Simulation summary

According to revPBE+D3(BJ), Cd8Zn4Se5S3Te4 (space group P1) (remark: doubtful: it includes the strain energy of another functional's geometry) has an enthalpy of formation of -0.49 eV atom⁻¹.
According to DFT (PBEsol), HfTiN2 (space group P4/nmm) (remark: doubtful: it includes the strain energy of another functional's geometry) has an enthalpy of formation of -2.14 eV atom⁻¹.
At the PET-OMAD-S (machine-learned potential) level, ordered Sc0.5Ga0.5N (space group P3m1) shows an enthalpy of formation of -1.13 eV atom⁻¹.
According to MACE-MPA-0 (machine-learned potential), Mg2SnZnO4 (space group P4/mmm) has an enthalpy of formation of -1.79 eV atom⁻¹.
At the SevenNet-l3i5 (machine-learned potential) level, Al6PN5 (space group Cm) shows an enthalpy of formation of -1.13 eV atom⁻¹.
At the rSCAN level, a 2D sheet of ε-InSe (space group P-6m2) (thickness 1 layer) (remark: doubtful: it includes the strain energy of another functional's geometry) shows an enthalpy of formation of -0.66 eV atom⁻¹.
According to PBE+D3(BJ), a 2D sheet of NbSe2 (space group P63/mmc) (thickness 1 layer) has an enthalpy of formation of -0.70 eV atom⁻¹.
According to PET-OMat-S (machine-learned potential), ordered Co2As0.25P0.75 (space group Pm) has an enthalpy of formation of -0.43 eV atom⁻¹.
At the MACE-MPA-0+D3(BJ) (machine-learned potential) level, ordered Sn0.5Si0.5O2 (space group I41md) shows an enthalpy of formation of -2.29 eV atom⁻¹.
At the r2SCAN meta-GGA level, Cd4SeTe3 (space group Cm) shows an enthalpy of formation of -0.60 eV atom⁻¹.
At the DFT-LDA level, MgO (space group Fm-3m) shows an enthalpy of formation of -3.16 eV atom⁻¹. Experiment gives MgO (Fm-3m) a formation enthalpy of -143.84 kcal/mol (fcc, 298 K).
At the DFT-LDA level, rutile HfO2 (space group P42/mnm) shows an enthalpy of formation of -3.94 eV atom⁻¹. When HfO2 (phase not stated) is measured, the formation enthalpy is -271.5 kcal/mol (298 K).
At the DFT (PBE) level, Hf2ZrCN2 (space group P-3m1) shows an enthalpy of formation of -1.55 eV atom⁻¹.
At the r2SCAN meta-GGA level, ordered Hf0.25Zr0.75C (space group Cmmm) (remark: doubtful: it includes the strain energy of another functional's geometry) shows an enthalpy of formation of -1.10 eV atom⁻¹.
According to DFT-LDA, ScInTa2O8 (space group Cm) (remark: doubtful: it includes the strain energy of another functional's geometry) has an enthalpy of formation of -3.00 eV atom⁻¹.
According to DFT-LDA, a 2D sheet of TiSnSe4 (space group C2/m) (thickness 1 layer) (remark: doubtful: it includes the strain energy of another functional's geometry) has an enthalpy of formation of -0.61 eV atom⁻¹.
According to DFT (PBE), NiAg2Al3 (space group P4/mmm) has an enthalpy of formation of -0.23 eV atom⁻¹.
At the r2SCAN meta-GGA level, GeSi3C3Sn (space group Cm) (remark: doubtful: it includes the strain energy of another functional's geometry) shows an enthalpy of formation of 0.25 eV atom⁻¹.
According to RPBE, ordered Sn0.25Si0.25Ge0.5 (space group Cm) has an enthalpy of formation of 0.06 eV atom⁻¹.
According to rSCAN, W3GeSi5 (space group Cm) (remark: doubtful: it includes the strain energy of another functional's geometry) has an enthalpy of formation of -0.22 eV atom⁻¹.
According to DFT-LDA, HfSSe (space group P3m1) (remark: doubtful: it includes the strain energy of another functional's geometry) has an enthalpy of formation of -1.53 eV atom⁻¹.
At the RPBE level, MgAl2O4 spinel (space group Fd-3m) shows an enthalpy of formation of -2.79 eV atom⁻¹. When MgAl2O4 (Fd-3m) is measured, the formation enthalpy is -3.4059 eV/atom (spinel, 298 K).
At the DFT (PBE) level, ordered Sc0.75Al0.25N (space group Pm-3m) shows an enthalpy of formation of -1.63 eV atom⁻¹.
According to DFT (PBEsol), Hf5Zr2N7 (space group R-3m) has an enthalpy of formation of -1.98 eV atom⁻¹.
According to PET-OMat-S (machine-learned potential), CsK5Cl6 (space group C2/m) has an enthalpy of formation of -2.09 eV atom⁻¹.
According to MACE-MPA-0 (machine-learned potential), Sr2ZnTeO6 (space group Fm-3m) has an enthalpy of formation of -2.16 eV atom⁻¹.
At the MACE-MPA-0 (machine-learned potential) level, BaAlSiH (space group P3m1) shows an enthalpy of formation of -0.47 eV atom⁻¹.
According to SCAN, ordered Ta0.5Nb0.5MoAs4 (space group Cm) (remark: doubtful: it includes the strain energy of another functional's geometry) has an enthalpy of formation of -0.40 eV atom⁻¹.
According to PBE+D3(BJ), a 2D sheet of ordered MoS0.25Te1.75 (space group Pm) (thickness 1 layer) has an enthalpy of formation of -0.24 eV atom⁻¹.
According to PBE+D3(BJ), a 2D sheet of ordered Sb2Se1.5Te1.5 (space group Pm) (thickness 1 layer) has an enthalpy of formation of -0.08 eV atom⁻¹.
According to PW91, a 2D sheet of Ge10SiCP12 (remark: doubtful: it includes the strain energy of another functional's geometry) has an enthalpy of formation of 0.05 eV atom⁻¹.
According to DFT (PBE), Na2PtAs2 (space group Cmcm) has an enthalpy of formation of -0.44 eV atom⁻¹.